Simulation summary

## Au₄Ag₉La₁₁ [No. 65]
DFT-r2SCAN results
formation energy: -0.45 eV per atom

## Y4Rh2CuGa [P4/mmm]
DFT-r2SCAN results
formation energy: -0.63 eV per atom

## GaIn₆Mg [No. 123]
DFT-r2SCAN results
formation energy: 0.00 eV per atom

## Co₂Fe₇Zr₃ [No. 166]
DFT-r2SCAN results
formation energy: -0.15 eV per atom

## EuRaSi₄N₇ [No. 186]
DFT-r2SCAN results
formation energy: -1.27 eV per atom

## CrTlK₂Cl₆ [No. 14]
r²SCAN+U+rVV10 results
formation energy: -1.71 eV per atom

## Rb₂GeTe₂Se [No. 12]
r²SCAN+rVV10 results
formation energy: -0.84 eV per atom

## Ga₃CoHf₃Ge₂ [No. 189]
DFT-r2SCAN results
formation energy: -0.46 eV per atom

## Ti12CoAl3 [P4/mmm]
DFT-r2SCAN results
formation energy: -0.18 eV per atom

## DyO₂H₂Br [No. 11]
r²SCAN+rVV10 results
formation energy: -2.25 eV per atom

## Re₂MgBa₃N₆ [No. 164]
DFT-r2SCAN results
formation energy: -0.89 eV per atom

## In₂Pd₃Sb [No. 63]
DFT-r2SCAN results
formation energy: -0.51 eV per atom